r²SCAN+D4 run on (010) monoclinic Rb5H3Cl2 surface in C2/m, 6.5 Å film (remark: doubtful: the cells may differ in a second way, such as a distortion that only some of them made, so their differences needn't come from the stated change) finished: surface energy σ = 0.28 J/m2